Simulation summary

compound  symmetry  case  method  remark  result
Ir(111) with 3.9 O/nm² on the terrace  -  etch step *IrO + *O → IrO2(g) (the Ir is an adatom, and takes O from the terrace), 1.02 nm² supercell  RPBE//r²SCAN+rVV10  not checked against measurements; a higher saddle may lie on the way; the open-shell product is less sure  maximum energy climb along the path through desorption, from any state to a later one 2.43 eV
dissociative ionization of gaseous RhOF2 into RhF2 + O⁺ + 2 e⁻ by electron impact  -  -  CCSD(T)//ωB97X-D3(BJ)  not checked against measurements; a large triples correction  thermochemical reaction threshold ΔE(0 K) 16.77 eV
4H-SiC  -  substitutional Mg on the Si site, 4H polytype, charge 0, spin 1, on the quasi-cubic site of Si, about Cs symmetry, nucleus: Mg with 4 C at 2.06 to 2.15 Å, part of the defect, 2.15 Å from the atom with the most spin  hybrid DFT (HSE06)  the isotropic part lacks core polarization  ²⁵Mg isotropic hyperfine coupling constant 9.50 MHz; ²⁵Mg axial hyperfine parameter b (A∥ = a + 2b) 1.77 MHz
MoF6 adsorbed on Si-terminated tetragonal MoSi2(112) precovered with 9.7 F per nm²  -  1.24 nm² cell  optB88-vdW//rev-vdW-DF2  the same calculation in rev-vdW-DF2 missed its lab check on clean surfaces; the surface itself rearranges; the layer rearranges into a higher form than its reference, and a lower one may exist; an adsorbed state may be short-lived; a ligand has nearly left the adsorbed molecule; may include a further rebuilding of the surface  adsorption energy relative to that on the clean surface (positive = destabilized) 1.57 eV
Si-O bond breaking by HF2⁻(aq) in a cluster model of hydrogen silsesquioxane (SiH2(OSiH3)-OSiH3)  -  3 additional explicit H₂O, etchant at 1 mol L⁻¹, associative reaction path  B3LYP-D4/C-PCM  this method missed its lab check  Gibbs free energy increase at 25 °C between the two points that define the ωB97M-V barrier 51.8 kJ/mol
surface reaction CH2CCH_ads → CHCCH_ads + H_ads on NiSi(111), Ni/Si termination  -  -  RPBE//rev-vdW-DF2  not checked against measurements  ΔE of reaction with adsorbates at infinite separation 0.05 eV
Cl ligand loss on Al/Sc-terminated Al3Sc(111) (Al(CH3CH(CH2)CH3)Cl2* → Al(CH3CH(CH2)CH3)Cl* + Cl*)  -  -  rev-vdW-DF2  this method missed its lab check  activation energy from the adsorbed reactant 0.06 eV; apparent activation barrier, referenced to the gas-phase reactant -1.86 eV
cubic SrTiO3  Pm-3m, No. 221  substitutional B on the Ti site, Δμ_i = 0 for all elements, relative to the elemental phases  r²SCAN with HSE06 band edges  not checked against measurements  E_form (E_F at midgap) 5.07 eV; most stable charge state with the Fermi level at midgap -1 e
dissociative ionization of gaseous AlClI into AlCl + I⁺ + 2 e⁻ by electron impact  -  -  B2GP-PLYP-D3(BJ)//ωB97X-D3(BJ)  not checked against measurements  thermochemical reaction threshold ΔE(0 K) 11.88 eV
the reaction CCHNHC* → CCHNC* + H* on Ni(111)  -  -  rev-vdW-DF2  -  transition-state N–H bond length for the bond being broken 1.48 angstrom; magnitude of the imaginary frequency at the transition state in the rigid-slab approximation 1291 cm⁻¹; net charge on the adsorbate at the saddle point (Bader partitioning) -0.86 e; ZPE correction to the forward barrier -0.20 eV
InP  F-43m  cleavage through a sheet of interstitial H in the (110) plane, 4.05 H per nm² or 1 per primitive cell of the plane, neutral cell, cut between atomic planes 2.09 Å apart, with In and P outermost on both sides  DFT (r2SCAN)  -  largest local moment μ_max for a cleavage gap opened by 2.2 Å without relaxation 0.24 μB; maximum local magnetic moment at large rigid separation 0.24 μB
an isolated pair of neutral Si and Ni atoms  -  lowest electronic state found, classical scattering by the repulsive part of the potential, Ni striking Si at rest, by laboratory energy  scalar-relativistic r²SCAN  not checked against measurements  stopping cross section due to elastic nuclear collisions at 309 eV 378 eV Å²; stopping cross section due to elastic nuclear collisions at 927 eV 701 eV Å²; stopping cross section due to elastic nuclear collisions at 3090 eV 1170 eV Å²; stopping cross section due to elastic nuclear collisions at 9270 eV 1620 eV Å²